Crystal	System	Method	Remark	Segregation energy ΔE_seg from a bulk Cu substitutional site (negative if bound) [eV]
Pd at the Σ17 (410)[001] symmetric tilt grain boundary in fcc Cu	substituting for Cu 2.7 Å from the boundary plane, one solute atom per 0.79 nm²	r2SCAN meta-GGA	this method missed its lab check	0.02